First-principles data

r2SCAN gives BaY3InSi2 (space group Pmmm) (remark: the magnetic order is undecided) a magnetic moment of 0.00 μB/atom.